First-principles data

At the DFT-PBEsol level, AgHgNaSeSiTe3 [P1, no. 1] (remark: doubtful: the cell and its end members may not have kept one structure) shows an alloy formation enthalpy from the Cm parent compounds Ag2HgSiSeTe3 and Na2HgSiSeTe3 of 16.10 meV atom⁻¹.